Crystal  Space group  Case  Theory  Remark  Result
Y3Ag2Al intermetallic  P-3m1, No. 164  -  HSE06  doubtful: it includes the strain energy of another functional's geometry  formation energy per atom -0.41 eV per atom
Ni2CuAl4 intermetallic  R-3m, No. 166  (11-20) facet, 10.1 Å thin film  optB88-vdW  -  WF 4.54 eV
InAl2P2As  P63mc, No. 186  (10-10) facet, 10.4 Å thin film  r²SCAN  -  calculated direct gap Eg,dir 1.322 eV
Ca2LaZn3 intermetallic  P4/mmm, No. 123  (101) facet, 10.3 Å thin film  WC  -  WF 2.14 eV
RuAuZn2 intermetallic  P4/mmm, No. 123  neutral antisite Ru on the Au sublattice (Ru_Au), calculated in a cell of 32 atoms  HSE06  -  density of states N(E) averaged over approximately EF ± 0.4 eV 0.383 states/eV per atom
MnIr2Al4 intermetallic  -  (0001) surface slab, film thickness ~13 Å, plane indexed on the ordered lattice  LDA  -  density of states N(E) averaged over approximately EF ± 0.2 eV 0.575 states/eV per atom; spin polarisation in the vicinity of the Fermi level -45.09 %; largest on-site spin moment 2.837 μ_B
Nb2WMo3 intermetallic  Cmmm, No. 65  (010) facet, 20.2 Å thin film  HISS  -  calculated energy gap 0.00 eV
NbMo2Se4Te2  -  Cr substituting for Mo (next to 6 Se) in a sheet, 1 in 6  AM05  doubtful: it includes the strain energy of another functional's geometry  substitution energy 0.74 eV